- In3AlGa2Zn3O12 (Cm): GGA-PBE volume 12.0 Å³/atom
- monoclinic Ga2O3(100) surface, 18.2 Å thick layer: HSE06@PBE theoretical minimum direct energy gap 3.656 eV [lab value: bulk Ga2O3 (β, C2/m): smallest direct gap = 4.9 eV (ARPES)]
- Pt2 S6 Sn1 (P-31m, trigonal): optB88-vdW theoretical minimum direct energy gap 1.044 eV
- Bi2 Ge1 Te4 (R-3m, rhombohedral), Br_Te (6-fold site), on 1 of 16 sublattice sites: rev-vdW-DF2 unit cell dimension a 4.385 Å, c lattice constant 41.11 Å, mean dopant–neighbour distance over the 6 closest atoms 3.198 Å, lattice volume change on a per-atom basis 0.322 %
- Cd1 Cl2 (R-3m, rhombohedral), sheet, number of layers: 1: LAK E_vac − E_CBM 3.59 eV
- hexagonal diamond Sn(0001) surface, 15.4 Å film with H-terminated surfaces: r2SCAN+D3(BJ) work function 4.60 eV
- Al1 Ga1 Lu6 O12 (R-3, rhombohedral): r2SCAN meta-GGA C33 235.8 GPa, C44 72.96 GPa, largest normal-mode wavenumber at the simulation cell's Brillouin-zone center 653.5 cm⁻¹, Lu3AlO6–Lu3GaO6 mixing energy (R-3 endmembers as reference) -4.396 meV/atom, Poisson's ratio (Hill) 0.309, polycrystalline P-wave velocity 5.604 km/s
- As1 Ga4 In4 P7 (Pm, monoclinic): r2SCAN meta-GGA enthalpy of formation -0.42 eV atom⁻¹
- Ge1 Si1 Sn1 (P3m1, trigonal): GGA-PBE mean density of states in a window of roughly ±0.4 eV centred on E_F 0.073 states/eV per atom
- LiNiOS (R3m), (11-20) surface, 4.6 Å film: GGA-PBEsol specific surface energy 0.91 J m-2
- As3 Be4 Ca2 P1 (P1, triclinic), Te_As (site 2 of 3), on 1 of 15 sublattice sites: r2SCAN meta-GGA unit cell dimension a 3.858 Å, b-axis length 6.685 Å, c lattice constant 7.770 Å, mean dopant–neighbour distance over the 4 closest atoms 2.556 Å, lattice volume change on a per-atom basis 1.150 %
- H4 Ti1 Zr1 (C2/m, monoclinic), W_Zr, on 1 of 4 sublattice sites: GGA-PBEsol mean density of states in a window of roughly ±0.4 eV centred on E_F 0.433 states/eV per atom
- Ni2 Ta1, (110) film, ~11 Å thick, outermost Ni replaced by Ti: GGA-PBE average nearest-neighbor distance 2.576 Å, thickness d from the bottommost to the topmost atom 9.929 Å, first-neighbor distance from a substitutional site to the film's host atoms 2.664 Å
- Hf1 S1 Se1 (P-6m2, hexagonal), Te_Se, on 1 of 8 sublattice sites: r2SCAN+rVV10 (remark: doubtful: it includes the strain energy of another functional's geometry) ΔE_sub 0.93 eV
- TaNbVN3 (P3), neutral Nb vacancy, 36-atom cell, from the pure elements: GGA-PBEsol defect formation energy 4.56 eV
- Al3InP2O10 (P1): GGA-PBEsol enthalpy of formation -2.55 eV atom⁻¹